DFT results

Crystal & Space group & Case & Theory & Remark & Result \\
\hline
α-Al₂O₃ & - & Ag_{Al} center, total magnetic moment 2 μB for q = 0 and 1 μB for q = -1 & DD-r²SCAN & such values missed their lab check & emission bandwidth at 0 K for electron capture by a center of charge 0 0.68 eV; photoluminescence linewidth at 0 K for recombination of a valence-band hole with the defect in charge state -1 0.65 eV \\
monoclinic ZrO2 & P21/c & Tc on Zr's site, net spin 2 μB at charge -1 and 1 μB at charge -2 & DFT-r2SCAN & the spin is unsure; the host also self-traps holes; such values missed their lab check & photoluminescence linewidth at 0 K for recombination of a valence-band hole with the defect in charge state -2 0.48 eV \\
ferroelectric orthorhombic HfO₂ & - & N_{O} center, 4-coordinate O site, mean O–Hf bond length 2.18 Å, spin-only moments 0 μB (charge +5) and 1 μB (charge +4), charge +4 in a higher-lying local minimum & DFT-HSE06 & it has rearranged away from the named sites; one charge is never the lowest (negative U); an unsure charge correction; a lower structure may be missing; such values missed their lab check & photoluminescence linewidth at 0 K for recombination of a valence-band hole with the defect in charge state +4 0.47 eV \\
anatase TiO₂ & I4₁/amd, No. 141 & substitutional vanadium impurity at the Ti site, total magnetic moment 0 μB for q = +1 and 1 μB for q = 0 & DFT-HSE06 & the host also self-traps holes; such values missed their lab check & photoluminescence linewidth at 0 K for recombination of a valence-band hole with the defect in charge state 0 0.48 eV \\
rutile GeO₂ & - & Cr_{Ge} center, total magnetic moment 2 μB for q = 0 and 3 μB for q = -1 & DFT-HSE06 & such values missed their lab check & emission bandwidth at 0 K for electron capture by a center of charge 0 0.64 eV \\
wurtzite AlN & - & V_{N}–Si_{Al} pair, spin magnetic moments of 1 and 0 μB in charge states -1 and -2, respectively, metastable in charge state -1 & HISS & one charge is never the lowest (negative U); such values missed their lab check & photoluminescence linewidth at 0 K for recombination of a valence-band hole with the defect in charge state -2 0.49 eV \\
wurtzite GaN & P63mc & As on N's site next to a vacancy of N, net spin 1 μB at charge +2 and 0 μB at charge +1 & DD-r²SCAN & one charge is never the lowest (negative U); such values missed their lab check & emission bandwidth at 0 K for electron capture by a center of charge +2 0.41 eV \\
cubic GaAs & - & Hᵢ–N_{As} pair, total magnetic moment 0 μB for q = +1 and 1 μB for q = 0 & DD-r²SCAN & such values missed their lab check & photoluminescence linewidth at 0 K for recombination of a valence-band hole with the defect in charge state 0 0.19 eV \\
ordered Hf₀.₅Zr₀.₅O₂ & Pc, No. 7 & C_{O} center, on the O site with 2 Hf + 2 Zr neighbours at a mean 2.19 Å, and after electron capture on the O site with 2 Hf + 2 Zr neighbours at a mean 2.19 Å, net spin 0 μB at charge +4 and 1 μB at charge +3, metastable at charge +3 & DFT-r2SCAN & it has rearranged away from the named sites; the host also self-traps holes; such values missed their lab check & photoluminescence linewidth at 0 K for recombination of a valence-band hole with the defect in charge state +3 0.47 eV \\
2H-WSe₂ & - & N_{Se} center, total magnetic moment 1 μB for q = 0 and 0 μB for q = -1 & DFT-HSE06 & such values missed their lab check & emission bandwidth at 0 K for electron capture by a center of charge 0 0.06 eV; photoluminescence linewidth at 0 K for recombination of a valence-band hole with the defect in charge state -1 0.05 eV \\
diamond cubic Si & Fd-3m & In on Si's site next to Se on Si's site, net spin 0 μB at charge +1 and 1 μB at charge 0 & DFT-r2SCAN & such values missed their lab check & emission bandwidth at 0 K for electron capture by a center of charge +1 0.05 eV; photoluminescence linewidth at 0 K for recombination of a valence-band hole with the defect in charge state 0 0.07 eV \\
4H-SiC & - & complex of a substitutional vanadium impurity at the Si site and a substitutional Cl impurity at the C site, on the quasi-cubic site of C and the quasi-cubic site of Si, net spin 2 μB at charge +2 and 3 μB at charge +1 & DFT-r2SCAN & the spin is unsure; such values missed their lab check & photoluminescence linewidth at 0 K for recombination of a valence-band hole with the defect in charge state +1 0.46 eV \\
diamond (C) & - & Bᵢ center, total magnetic moment 1 μB for q = 0 and 0 μB for q = -1 & DFT-HSE06 & the same atoms are lower as another defect; may be a broken-symmetry spin state; it has rearranged away from the named sites; such values missed their lab check & emission bandwidth at 0 K for electron capture by a center of charge 0 0.31 eV; photoluminescence linewidth at 0 K for recombination of a valence-band hole with the defect in charge state -1 0.29 eV \\
InGaZnO₄ & P2/m, No. 10 & Fᵢ–W_{In} pair, ordered cation arrangement, at the In site with 6 O nearest neighbours, mean distance 2.19 Å, net magnetization 0 μB in charge state +2 and 1 μB in charge state +1, metastable structure in charge state +1 & HISS & such values missed their lab check & photoluminescence linewidth at 0 K for recombination of a valence-band hole with the defect in charge state +1 0.48 eV \\
alpha-quartz SiO2 & P3221 & C on O's site next to a vacancy of O, net spin 1 μB at charge -1 and 0 μB at charge -2 & HISS & such values missed their lab check & photoluminescence linewidth at 0 K for recombination of a valence-band hole with the defect in charge state -2 0.75 eV \\
beta-Si₃N₄ & P6₃/m, No. 176 & V_{N}–O_{N} pair, 3-fold Si-coordinated N site (mean distance 1.73 Å) and 3-fold Si-coordinated N site (mean distance 1.74 Å), total magnetic moment 0 μB for q = 0 and 1 μB for q = -1, metastable configuration for q = 0 & DD-r²SCAN & such values missed their lab check & emission bandwidth at 0 K for electron capture by a center of charge 0 0.59 eV; photoluminescence linewidth at 0 K for recombination of a valence-band hole with the defect in charge state -1 0.51 eV \\
sinoite (Si₂N₂O) & - & P_{Si} center, spin magnetic moments of 1 and 0 μB in charge states -2 and -3, respectively, metastable in charge state -2 & DFT-HSE06 & it has rearranged away from the named sites; one charge is never the lowest (negative U); such values missed their lab check & photoluminescence linewidth at 0 K for recombination of a valence-band hole with the defect in charge state -3 0.58 eV \\
β-Ga₂O₃ & C2/m, No. 12 & Hᵢ–C_{O} pair, O site type: 3 × Ga at mean 1.91 Å, spin polarization 1 μB at q = 0 and 0 μB at q = -1 & DD-r²SCAN & one charge is never the lowest (negative U); such values missed their lab check & emission bandwidth at 0 K for electron capture by a center of charge 0 0.57 eV \\
c-BN & - & B_{N} center, total magnetic moment 1 μB for q = -1 and 0 μB for q = -2 & HISS & such values missed their lab check & emission bandwidth at 0 K for electron capture by a center of charge -1 0.78 eV; photoluminescence linewidth at 0 K for recombination of a valence-band hole with the defect in charge state -2 0.77 eV \\
cubic Y2O3 & Ia-3 & Sb on Y's site, on the Y site with 6 O neighbours at a mean 2.28 Å, net spin 1 μB at charge -3 and 0 μB at charge -4 & DFT-HSE06 & it has rearranged away from the named sites; one charge is never the lowest (negative U); the same atoms are lower as another defect; the host also self-traps holes; such values missed their lab check & photoluminescence linewidth at 0 K for recombination of a valence-band hole with the defect in charge state -4 0.46 eV \\
MgO & Fm-3m & vanadium (V, which isn't a vacancy) on Mg's site, net spin 0 μB at charge +3 and 1 μB at charge +2 & DFT-r2SCAN & such values missed their lab check & emission bandwidth at 0 K for electron capture by a center of charge +3 0.65 eV \\
tetragonal SrTiO₃ & I4/mcm, No. 140 & Mn_{Ti} center, total magnetic moment 3 μB for q = 0 and 4 μB for q = -1 & HISS & depends on the cell's size; may include a distortion of the host itself; such values missed their lab check & photoluminescence linewidth at 0 K for recombination of a valence-band hole with the defect in charge state -1 0.59 eV \\
zinc-blende ZnSe & F4̄3m, No. 216 & Cr_{Zn} center, total magnetic moment 4 μB for q = 0 and 5 μB for q = -1 & HISS & such values missed their lab check & photoluminescence linewidth at 0 K for recombination of a valence-band hole with the defect in charge state -1 0.15 eV \\